With DFT-r2SCAN, we obtain for a (110) slab of potassium hexafluoronickelate(IV) in Fm3̄m (11.4 Å thick layer) a surface energy γ of 0.24 J/m².